TaGaP [P4/nmm], on the lattice of TaSiP / hybrid DFT (HSE06) / near-Fermi-level density of states (DOS, window half-width ≈ 0.2 eV): 0.281 states/eV per atom
NbVAu2 [P4/mmm, tetragonal], biaxially strained by +1.5% in the (110) plane, cell otherwise fixed / hybrid DFT (HSE06) / near-Fermi-level density of states (DOS, window half-width ≈ 0.2 eV): 0.630 states/eV per atom / average electron speed at the Fermi level: 4.612 10⁵ m/s / strain-induced change in total energy: 8.153 meV atom⁻¹ / average in-plane stress (σxx + σyy)/2 (tensile > 0): 5.553 GPa
Rh3PtGa2 [P2/m] / TPSS / near-Fermi-level density of states (DOS, window half-width ≈ 0.2 eV): 0.692 states/eV per atom
ZrNiCuSi2 [I-4m2, tetragonal], ε = +2.4% along [100], all other strain components zero / DFT (LDA) / near-Fermi-level density of states (DOS, window half-width ≈ 0.2 eV): 0.287 states/eV per atom / strain-induced change in total energy: 6.546 meV atom⁻¹ / uniaxial stress (tension positive): 6.477 GPa